[HSE06+D3(BJ)] Se vacancy near the interface of amorphous HfO2 on monolayer WSe2, 1.6 Å into the monolayer WSe2 from interface 2, at a site bonded to 3 W (remark: one site in one model; this method missed its lab check): isotropic W-183 hyperfine coupling of the atom with the most spin (charge state -1) = -8.6 MHz